Computed values

Task: estimate the DFT-r2SCAN result for TiMnH (space group R3).
Answer: cell volume per atom 11.0 Å3/atom

Q: What does r2SCAN+rVV10 give for Hf<sub>2</sub>In<sub>2</sub>P<sub>2</sub>Se<sub>12</sub> (space group P-1, #2)?
A: The cell volume per atom is 25.8 Å3/atom.

Task: estimate the GW (G0W0@HSE06) result for Cd<sub>3</sub>Cs<sub>2</sub>S<sub>6</sub> (space group C2/c, #15) (start: HSE06).
Answer: computed band gap 3.63 eV

Q: What does DFT-r2SCAN give for Ca<sub>6</sub>LiNi<sub>3</sub>O<sub>12</sub> (space group C2, #5)?
A: The largest local moment is 1.90 Bohr magnetons, the spontaneous magnetization is 0.00 T and the energy advantage of parallel spin alignment over the best alternative arrangement is -3 meV per magnetic atom.

Task: estimate the a learned potential, on a structure that the potential relaxed and DFT didn't result for SrHg2As2O7 (space group C2).
Answer: V<sub>MLIP</sub> (MLIP-relaxed geometry, not DFT-relaxed) 15.50 Å3/atom, MLFF formation energy E<sub>form</sub> of the MLFF-optimised structure without DFT re-optimisation -1.566 eV/atom and MLIP energy above competing phases (MLIP-relaxed structure, no DFT relaxation) 92 meV/atom

Q: What does DFT-HSE06 give for rhenium dinitride (space group P4/mbm, #127)?
A: The computed band gap is 0.00 eV.

Task: estimate the DFT-r2SCAN result for CdF<sub>4</sub>Na<sub>4</sub>O (space group I4/mmm, #139).
Answer: ΔH<sub>f</sub> -2.58 eV/atom

Task: estimate the r2SCAN+rVV10 result for Bi2NiS4 (space group R-3m).
Answer: crystallographic density D<sub>x</sub> 6.42 g/cm³ and crystal binding energy relative to isolated atoms 3.56 eV/atom

Task: estimate the DFT-r2SCAN result for the Ca<sub>2</sub>La<sub>7</sub>N<sub>9</sub>Ni<sub>3</sub> (1 0 0) surface (space group C2/m, #12).
Answer: surface energy 0.70 J/m2

Task: estimate the r2SCAN+rVV10 result for MoO<sub>5</sub>Sn (space group P2<sub>1</sub>/c, #14).
Answer: ΔH<sub>f</sub> -2.00 eV/atom

Q: What does DFT-r2SCAN give for CoHfV<sub>2</sub> (space group R3m, #160) (non-spin-polarized)?
A: The ΔH<sub>f</sub> is -0.10 eV/atom.

Task: estimate the r2SCAN+U result for AlFeGa<sub>2</sub>O<sub>6</sub> (space group P-6m2, #187).
Answer: B<sub>0</sub> 213 GPa

Task: estimate the DFT-HSE06 result for orthorhombic perovskite lanthanum yttriate.
Answer: computed lowest direct bandgap 6.33 eV and computed electronic band gap E<sub>g</sub> with SOC included 6.31 eV

Task: estimate the DFT-r2SCAN result for FeSiTh (space group I4<sub>1</sub>md, #109).
Answer: computed band gap 0.00 eV

Q: What does r2SCAN+DMFT at 600 K with J = 0.2 eV, paramagnetic give for La<sub>2</sub>Mo<sub>2</sub>O<sub>7</sub> (space group Fd-3m, #227) (j: 0.2, double counting: following, bands: r2scan, kelvin: 600)?
A: The DMFT gap in the paramagnetic phase is 0.0 eV, the maximum single-axis long-lived local moment of the paramagnetic phase from DMFT is 1.35 Bohr magnetons and the largest single-axis instantaneous local moment from dynamical mean-field theory is 1.89 Bohr magnetons.

Q: What does r2SCAN+rVV10 give for F<sub>2</sub>NbO<sub>4</sub>V (space group P-1, #2) (non-spin-polarized)?
A: The cell volume per atom is 12.1 Å3/atom.